Simulation summary

theta-Al2O3 [C2/m], Hf on Al's site, on the Al site with 6 O neighbours at a mean 1.93 Å, net spin 1 μB at charge 0 and 0 μB at charge -1 / r2SCAN (remark: such energies were too low in their lab check) / vertical defect-to-conduction-band transition energy, initial charge -1: 2.19 eV / vertical emission energy for radiative hole capture at charge state -1: 3.37 eV
cubic yttrium oxide, Sn atom occupying an Y lattice site (Sn_Y), on the Y site with 6 O neighbours at a mean 2.28 Å, net spin 0 μB at charge -1 and 1 μB at charge -2 / HSE06 (remark: one charge is never the lowest (negative U); such energies were too low in their lab check) / vertical defect-to-conduction-band transition energy, initial charge -2: 1.70 eV
m-hafnium oxide, Fe at an interstitial site (Feᵢ), net spin 3 μB at charge +1 and 2 μB at charge 0 / r2SCAN (remark: such energies were too low in their lab check) / vertical defect-to-conduction-band transition energy, initial charge 0: 1.85 eV
4H-silicon carbide, P–P complex (P_Si–P_C), on the hexagonal site of C and the quasi-cubic site of Si, net spin 0 μB at charge +2 and 1 μB at charge +1 / HISS (remark: one charge is never the lowest (negative U); the pair isn't bound at some charges; such values missed their lab check) / vertical defect-to-conduction-band transition energy, initial charge +1: 1.65 eV / vertical emission energy for radiative hole capture at charge state +1: 2.03 eV
rutile TiO2 [P42/mnm], Hg on Ti's site, net spin 1 μB at charge +1 and 0 μB at charge 0 / r2SCAN (remark: one charge is never the lowest (negative U); depends on the cell's size; the host also self-traps holes; such energies were too low in their lab check) / vertical photoionization energy for hole emission from charge state +1: 1.14 eV
baddeleyite (zirconia), Se atom occupying an O lattice site (Se_O), on the O site with 3 Zr neighbours at a mean 2.09 Å, net spin 0 μB at charge +8 and 1 μB at charge +7 / DD-r2SCAN (remark: it has rearranged away from the named sites; one charge is never the lowest (negative U); an unsure charge correction; the host also self-traps holes; such values missed their lab check) / vertical photoionization energy for hole emission from charge state +8: 3.67 eV
beta-gallium oxide [C2/m, No. 12], Se atom occupying an O lattice site (Se_O), on the O site with 3 Ga neighbours at a mean 1.91 Å, net spin 1 μB at charge +3 and 0 μB at charge +2 / r2SCAN (remark: one charge is never the lowest (negative U); the host also self-traps holes; such energies were too low in their lab check) / vertical photoionization energy for hole emission from charge state +3: 1.15 eV
bixbyite indium oxide [Ia3̄, No. 206], Ag atom occupying an In lattice site (Ag_In), on the In site with 6 O neighbours at a mean 2.18 Å, net spin 0 μB at charge +2 and 1 μB at charge +1 / DD-r2SCAN (remark: a lower electronic state was found; the host also self-traps holes; such values missed their lab check) / vertical photoionization energy for hole emission from charge state +2: 1.84 eV
alpha-quartz silica, vacancy–C complex (Va_O–C_O), net spin 1 μB at charge -1 and 0 μB at charge -2 / HSE06 (remark: such energies were too low in their lab check) / vertical defect-to-conduction-band transition energy, initial charge -2: 3.12 eV / vertical emission energy for radiative hole capture at charge state -2: 4.70 eV / vertical photoionization energy for hole emission from charge state -1: 7.80 eV
HfSiO₄ (hafnium silicate) [I4₁/amd, No. 141], Co atom occupying a Hf lattice site (Co_Hf), net spin 3 μB at charge -2 and 2 μB at charge -3 / DD-r2SCAN (remark: such values missed their lab check) / vertical defect-to-conduction-band transition energy, initial charge -3: 1.53 eV / vertical emission energy for radiative hole capture at charge state -3: 7.05 eV
HfZrO₄ (HZO) [Pc, No. 7], S atom occupying an O lattice site (S_O), on the O site with 2 Hf + 1 Zr neighbours at a mean 2.11 Å, net spin 1 μB at charge +3 and 0 μB at charge +2, in a metastable form at charge +3 / r2SCAN (remark: one charge is never the lowest (negative U); one charge would lose its carrier to a band; the host also self-traps holes; such energies were too low in their lab check) / vertical photoionization energy for hole emission from charge state +3: 0.87 eV